When a (100)-oriented surface of Ti2Ta2C3 in C2/m (top layer Ta, then Ti and, on the other side, top layer C, then Ta) is calculated with r²SCAN, the surface energy averaged over both terminations is 3.47 J/m² and the mean tensile surface stress averaged over in-plane directions is 0.1 N/m. When a (100)-oriented surface of Cr2GeS4 in Fd-3m (top layer a half-occupied layer of Ge, then 2 S) is calculated with r²SCAN, the surface energy averaged over both terminations is 0.46 J/m² and the mean tensile surface stress averaged over in-plane directions is 1.9 N/m.